We ran HSE on O6SbScSr2 (C2/m, monoclinic) and found that its heat of formation is -2.78 eV per atom.
When silver sulfoiodide (Pmc21, orthorhombic) is calculated with rev-vdW-DF2, the heat of formation is -0.07 eV per atom.
We ran r²SCAN on GaLiPtTi (F-43m, cubic) and found that its heat of formation is -0.68 eV per atom.
When Al3Na2O9Ti2 (Cm, monoclinic) is calculated with r²SCAN, the heat of formation is -3.00 eV per atom.
We ran GGA-PBE on C2MnU (Pnma, orthorhombic) and found that its heat of formation is -0.14 eV per atom.
When In2SSe2 (R3m, rhombohedral) is calculated with r2SCAN+rVV10, the heat of formation is -0.70 eV per atom.
When RbK2Br3 (I4/m) is calculated with r2SCAN+rVV10, the heat of formation is -1.94 eV per atom.
We ran r2SCAN+U on gadolinium manganite (Pnma, orthorhombic) and found that its heat of formation is -2.98 eV per atom.
When anti-CdI2-type dititanium monoxide is calculated with r²SCAN, the heat of formation is -1.98 eV per atom.
When Pt2Si2Sm (I4/mmm, tetragonal) is calculated with GGA-PBE, the heat of formation is -1.02 eV per atom.
When Be4N4Zr (P2/m, monoclinic) is calculated with r²SCAN, the heat of formation is -1.22 eV per atom.
We ran r²SCAN on BaGdH6Rb (P21, monoclinic) and found that its heat of formation is -0.54 eV per atom.
We ran r²SCAN on Li2ZnO2 (C2) and found that its heat of formation is -1.73 eV per atom.
We ran HSE on AgAl3Te5 (Cm, monoclinic) and found that its heat of formation is -0.49 eV per atom.
We ran r²SCAN on BiThTaO6 (Pc) (no spin) and found that its heat of formation is -2.97 eV per atom.
When AsLaSrTe (R3m, rhombohedral) is calculated with r2SCAN+rVV10, the heat of formation is -1.86 eV per atom.